{"formula": "bixbyite In2O3", "sg": "Ia-3", "case": "F on O's site next to a vacancy of In, on the In site with 6 O neighbours at a mean 2.19 Å, net spin 1 μB at charge -1 and 0 μB at charge -2", "xc": "DFT-HSE06", "remark": "one charge is never the lowest (negative U); the host also self-traps holes; from an extrapolated curve; such barriers missed their lab check, and real ones can be far lower", "ΔEb for hole capture, q = -2 (classical, from potential energy curves along the configuration coordinate) [eV]": 0.21}
{"formula": "2H-Se₂W", "case": "titanium dopant on a tungsten site (Ti_W), overall spin moment 0 μB when the defect charge is 0, 1 μB when it is -1", "xc": "DFT-r2SCAN", "remark": "the spin is unsure; such barriers missed their lab check, and real ones can be far lower", "ΔEb for hole capture, q = -1 (classical, from potential energy curves along the configuration coordinate) [eV]": 0.57, "hole capture barrier from Marcus theory (initial charge state -1) [eV]": 0.45}
{"formula": "hexagonal La₂O₃", "sg": "P3̄m1, No. 164", "case": "antimony dopant on a lanthanum site (Sb_La), total magnetization (μB): 0 for q = +2, 1 for q = +1, metastable minimum for q = +2", "xc": "HISS", "remark": "one charge is never the lowest (negative U); the host also self-traps holes; such barriers missed their lab check, and real ones can be far lower", "ΔEb for hole capture, q = +1 (classical, from potential energy curves along the configuration coordinate) [eV]": 0.25, "hole capture barrier from Marcus theory (initial charge state +1) [eV]": 0.07}
{"formula": "Si", "case": "gold–tin defect pair (Au_Si–Sn_Si), overall spin moment 2 μB when the defect charge is +1, 1 μB when it is 0", "xc": "DFT-HSE06", "remark": "the spin is unsure; from an extrapolated curve; such barriers missed their lab check, and real ones can be far lower", "classical activation energy for electron capture at charge +1, from the CC diagram [eV]": 0.83, "ΔEb for hole capture, q = 0 (classical, from potential energy curves along the configuration coordinate) [eV]": 0.06}
{"formula": "cubic C", "sg": "Fd3̄m, No. 227", "case": "carbon–hydrogen defect pair (Cᵢ–Hᵢ), overall spin moment 1 μB when the defect charge is 0, 0 μB when it is -1", "xc": "DFT-r2SCAN", "remark": "such barriers missed their lab check, and real ones can be far lower", "classical activation energy for electron capture at charge 0, from the CC diagram [eV]": 2.01, "Marcus electron-capture barrier, q = 0 [eV]": 1.51}
{"formula": "cubic O₃Y₂", "case": "missing yttrium atom (v_Y), Y site in a shell of 6 O, mean radius 2.28 Å, charge states +2 and +1 with net moments of 3 μB and 2 μB respectively", "xc": "DFT-r2SCAN", "remark": "the spin is unsure; one charge would lose its carrier to a band; the host also self-traps holes; from an extrapolated curve; such barriers missed their lab check, and real ones can be far lower", "ΔEb for hole capture, q = +1 (classical, from potential energy curves along the configuration coordinate) [eV]": 0.19, "hole capture barrier from Marcus theory (initial charge state +1) [eV]": 0.20}
{"formula": "HfO₄Zr", "sg": "Pc, No. 7", "case": "sulfur dopant on an oxygen site (S_O), at an O site coordinated by 2 Hf and 1 Zr (mean distance 2.11 Å), magnetic moment 0 μB in charge state +2 and 1 μB in charge state +1, metastable configuration in charge state +1", "xc": "DFT-HSE06", "remark": "a lower electronic state was found; one charge is never the lowest (negative U); the carrier changes its orbital on the way; one vibration describes it poorly; from an extrapolated curve; such barriers missed their lab check, and real ones can be far lower", "classical activation energy for electron capture at charge +2, from the CC diagram [eV]": 0.02}
{"formula": "monoclinic HfO₂", "case": "carbon–silicon defect pair (C_O–Si_Hf), on O bonded to 4 Hf at 2.20 Å on average, magnetization 0 μB per cell at charge +2 and 1 μB per cell at charge +1, not the lowest-energy form at charge +2", "xc": "DD-r2SCAN", "remark": "it has rearranged away from the named sites; one charge is never the lowest (negative U); such barriers missed their lab check, and real ones can be far lower", "classical activation energy for electron capture at charge +2, from the CC diagram [eV]": 1.54, "Marcus electron-capture barrier, q = +2 [eV]": 1.26}